Computed values

Crystal & Symmetry & Case & Functional & Result \\
\hline
Ga$_7$SeN$_8$ & Cm, No. 8 & far pair & GW (G₀W₀@r2SCAN) & calculated largest E$_g$ near the Fermi energy 1.655 eV; calculated gap between the highest occupied and lowest unoccupied levels 1.655 eV \\
CaNb$_{11}$Au$_4$ intermetallic & Immm, No. 71 & close pair & r2SCAN meta-GGA & electronic DOS in a window of about ±0.4 eV centered on the Fermi energy 0.994 states/eV per atom; energy of the pair relative to the two isolated defects -0.413 eV \\